DFT results

Task: estimate the r²SCAN result for NbLi<sub>7</sub>O<sub>6</sub>(123) in P1.
Answer: surface energy 0.94 J/m2